First-principles data

Crystal & Space group & System & Functional & Remark & Result \\
\hline
NaPF$_{6}$ & Fm$\bar{3}$m & - & HSE06 & - & theoretical minimum direct band gap 9.92 eV \\
Pd$_{9}$Si$_{2}$ & Pnma & fluorine interstitial (F$_{\mathrm{i}}$) & r2SCAN & - & F–host binding energy for a single guest atom 0.50 eV; relaxation volume of one F interstitial 10.8 Å3; change in total magnetic moment of the cell on adding one F atom 0.00 μB \\
Hg$_{4}$CdTeSe$_{4}$ & R3m & - & r2SCAN+rVV10 & - & bulk modulus K 51 GPa \\
B2 ScRu(211) surface & - & - & r2SCAN & - & E$_{surf}$ 2.2 J/m² \\
CaPd2As2 & I4/mmm & - & r2SCAN & - & shear modulus 31 GPa; elastic modulus (E) 83 GPa \\
BaZn2O3 & Immm & - & derived from a search for surface states (r2SCAN) & may differ on a face or cut of like energy & fraction of the bulk semilocal band gap retained at the surface 96 % \\
L12 Pd3Sn & Pm-3m & - & LDA & - & density ρ 11.91 g/cm^3; energy above the convex hull of competing phases -62 meV atom⁻¹; D(E$_{F}$) 0.22 per eV per atom \\
CdAlAsSe & R3m & - & HSE06 & - & valence band complexity factor N$_{v}$*K* from HSE06 1.0; HSE06 hole effective mass along the lightest direction 0.35 m_0; maximum effective mass of holes over all directions with the HSE06 hybrid functional 1.42 m_0; min[E$_{VB1}$(k) − E$_{VB2}$(k)] for the top two valence bands near the VBM (HSE06) 0.12 eV; assured valence-band Fermi surface complexity factor N$_{v}$*K* from HSE06 1.0; assured m*$_{DOS}$,h (HSE06) 0.47 m_0 \\
LaMg$_{2}$Sb$_{2}$ & P$\bar{3}$m1 & - & r2SCAN+rVV10 & - & enthalpy of formation -0.9 eV/atom \\
Sc$_{3}$TiO$_{6}$ & R$\bar{3}$ & - & r2SCAN & the magnetic order is undecided & maximum atomic magnetic moment μ$_{max}$ 0.67 μB; magnetization 0.10 T; E(lowest non-FM order) − E(FM) 0.0 meV per magnetic atom \\
VAgAl & P4/nmm & - & PBEsol & - & bulk modulus K 137 GPa \\
Pb$_{7}$ZnZr$_{8}$O$_{24}$ & P1 & - & B3LYP & - & theoretical bandgap energy 4.7 eV \\
Zn$_{2}$TaN$_{3}$ & Cmc2$_{1}$ & ion: Li, by: interstitial, directions: 1 & HSE06 (on a learned potential's structures, which DFT didn't relax again where its forces were small, with any size correction from that potential's own relaxations, and in HSE06's lattice) & - & E$_{m}$ (Li_i, lowest-barrier path, HSE06) 0.622 eV \\
Hf$_{2}$Ga(101) surface & I4/mcm & - & r2SCAN & - & E$_{surf}$ 2.0 J/m² \\
VPd$_{6}$Au & P4/mmm & - & r2SCAN & - & net magnetization 0.0 μB/atom \\
LiSrP(10$\bar{1}$1) surface & P6$_{3}$/mmc & - & r2SCAN & may be polar & E$_{surf}$ 1.0 J/m² \\
W$_{16}$N & P4/mmm & no spin & r2SCAN & - & density ρ 18.74 g/cm^3; cohesive energy 7.69 eV/atom; D(E$_{F}$) 0.606 per eV per atom \\
HgZn$_{2}$Te$_{3}$ & Cc & - & HSE06 & - & valence band complexity factor N$_{v}$*K* from HSE06 1.5; HSE06 hole effective mass along the lightest direction 0.40 m_0; maximum effective mass of holes over all directions with the HSE06 hybrid functional 0.49 m_0; min[E$_{VB1}$(k) − E$_{VB2}$(k)] for the top two valence bands near the VBM (HSE06) 0.01 eV; assured valence-band Fermi surface complexity factor N$_{v}$*K* from HSE06 1.5; assured m*$_{DOS}$,h (HSE06) 0.59 m_0 \\
NiZr$_{3}$N$_{3}$(001) surface & P4/mmm & no spin & r2SCAN & - & E$_{surf}$ 1.5 J/m² \\
Fe3AlGe & R-3m & - & r2SCAN & - & net magnetization 0.0 μB/atom \\
Ca$_{24}$Co$_{5}$TiO$_{36}$ & P$\bar{3}$ & - & r2SCAN+U & - & enthalpy of formation -2.8 eV/atom \\
Ti2Si2O7 & C2/m & - & r2SCAN & - & net magnetization 0.0 μB/atom \\
W$_{2}$Si(131) surface & Fddd & - & PBEsol & - & E$_{surf}$ 3.0 J/m² \\
C40 TaGe$_{2}$(0001) surface & - & - & r2SCAN & - & adsorption energy of intact H$_{2}$ (r²SCAN) -0.62 eV \\
Bi$_{2}$AsTe(0001) surface & R$\bar{3}$m & - & r2SCAN+rVV10 & - & WF 4.5 eV \\
Zr$_{4}$CN$_{3}$ & R$\bar{3}$m & - & r2SCAN+rVV10 & - & average volume per atom 12 Å3/atom \\
FeCo$_{3}$Ga$_{2}$(001) surface & P4/mmm & - & r2SCAN & - & E$_{surf}$ 2.2 J/m² \\
CaMg$_{4}$Au$_{2}$ & P4$_{2}$/mnm & beryllium interstitial (Be$_{\mathrm{i}}$) & r2SCAN & - & Be–host binding energy for a single guest atom -1.39 eV; relaxation volume of one Be interstitial 3.1 Å3; change in total magnetic moment of the cell on adding one Be atom 0.00 μB \\
Mn$_{10}$Sn$_{3}$Si$_{3}$(10$\bar{1}$2) surface & P$\bar{6}$2m & - & r2SCAN & - & WF 4.3 eV \\
ZrTi & Pmma & - & r2SCAN & - & average volume per atom 21 Å3/atom \\
K2ZnTe2 & Ibam & neutral Zn vacancy & r2SCAN & - & change in total supercell magnetisation on introducing a vacancy 0.00 μB \\
Nb$_{3}$Ge$_{2}$(111) surface & P4/mbm & - & r2SCAN & - & WF 4.5 eV \\